Calculations on the (11$\bar{2}$0) surface of rhombohedral AuSb (R$\bar{3}$m, No. 166) (6.1 Å film) with HSE06 yield a workfunction of 4.7 eV. Calculations on the (100) surface of orthorhombic Ni$_2$CoMo$_3$Si$_3$ (Imm2, No. 44) (7.4 Å film) with HSE06 yield a workfunction of 4.8 eV. Calculations on the (100) surface of tetragonal Zn$_5$Pd$_2$Ir (I4/mmm, No. 139) (5.8 Å film) with PBEsol yield a workfunction of 4.7 eV. Calculations on the (11$\bar{2}$0) surface of rhombohedral Ag$_2$LaCa$_2$Ge$_2$ (R$\bar{3}$m, No. 166) (4.6 Å film) with r²SCAN yield a workfunction of 3.1 eV. With HSE06, we obtain for the (10-10) surface of ScPd4Ga2Al (R-3m) (3.8 Å film) a workfunction of 3.9 eV. With r2SCAN+SOC, we obtain for the (0001) surface of TaSn2 (P6422) (7.4 Å film) a workfunction of 4.2 eV. Calculations on the (110) surface of TaTcIrAl (F-43m) (8.7 Å film) with rev-vdW-DF2 yield a workfunction of 4.9 eV. Calculations on the (110) surface of tetragonal PtRh (I4$_1$/amd, No. 141) (9.5 Å film) with HSE12s yield a workfunction of 5.1 eV.